| compound | space group | functional | avg. NN distance at the W site (3 neighbors) [Å] |
|---|---|---|---|
| Mo2W4ZrHfC6 | Pm | r²SCAN | 2.131 |